First-principles data

Q: What does DFT-PBEsol give for a neutral Ga antisite on the P site (Ga<sub>P</sub>) (site 6 of 8) in ordered In<sub>0.5</sub>Ga<sub>0.375</sub>Al<sub>0.125</sub>P in #6 (32-atom cell, from the pure elements) (remark: doubtful)?
A: The formation energy is 2.50 eV.

Task: estimate the DFT-PBEsol result for ZrTa8Nb2 in C2/m.
Answer: volume 18.0 Å³ per atom

Q: What does DFT (LDA) give for neutral interstitial Y in YMn2Ge2 in I4/mmm (simulation box of 25 atoms)?
A: The density of states within about 0.4 eV of the Fermi level is 0.837 states/eV per atom, the spin polarisation near the Fermi level is -12.18 %, the net spin moment of the cell is 24.77 μB and the largest spin moment on one atom is 2.831 μB.

Q: What does HISS give for a neutral vacant In site (Va<sub>In</sub>) (site 2 of 4) in ordered In<sub>0.625</sub>Al<sub>0.375</sub>N in #6 (32-atom cell)?
A: The calculated widest gap near the Fermi level is 1.906 eV, the calculated gap between filled and empty levels is 1.906 eV, the net spin moment of the cell is 3 μB and the largest spin moment on one atom is 0.697 μB.